Computed values

r2SCAN predicts that the (110) surface of CuCd26Se26Br (F-43m) has an ionization potential of 5.32 eV.
r2SCAN predicts that Cu₂SiO₃(100) (Cmc2₁) has an ionization potential of 4.97 eV.
r2SCAN+rVV10 predicts that LiMoIn₂₆P₂₆(11-20) (R3m) has an ionization potential of 5.06 eV.
r2SCAN+rVV10 gives PtOsP₈F₂₄(11-20) (R3m) an ionization potential of 6.25 eV.
r2SCAN+rVV10 gives the (11-20) surface of HgGa4As4Se (R3m) an ionization potential of 5.33 eV.
r2SCAN+U predicts that the (10-1) surface of Ba2MnO3 (C2/c) has an ionization potential of 2.72 eV.
r2SCAN+rVV10 predicts that the (110) surface of Cs2PtTe2 (Immm) has an ionization potential of 2.96 eV.
r2SCAN predicts that loellingite FeAs₂(010) (non-spin-polarized) has an ionization potential of 5.16 eV.
r2SCAN gives the (010) surface of Rb15Sc7Ir8O30 (C2/m) an ionization potential of 2.05 eV.
r2SCAN+rVV10 gives CsOsO₄(010) (Pbcn) an ionization potential of 4.27 eV.
r2SCAN+rVV10 gives Cs₂ZrSnTe₄(10-1) (P2/c) an ionization potential of 3.57 eV.
r2SCAN+rVV10 predicts that LiGaSe₂(001) (P2/m) has an ionization potential of 6.17 eV.